First-principles data

According to r2SCAN, a neutral H interstitial in Ca5Se4Te (I4/m) (30-atom cell, from the pure elements) has a formation energy of 1.96 eV.
At the HSE06 level, the (010) surface of Hf₅Zr₂N₂ (#12) (6.6 Å thick) shows a DOS within ~0.2 eV of E_F of 0.636 states/eV per atom.
At the PBEsol level, a Cd dopant on an Al site in Co₂NiAl (#123) (substitution level 1/8) shows a substitution energy of 2.40 eV.
At the TASK level, a (110) slab of Rb₂TeO₂F₄ (approximately 10 Å in thickness, {10-10}-oriented in the parent hexagonal frame, potassium in place of the outermost rubidium) shows an ionization potential of 6.35 eV.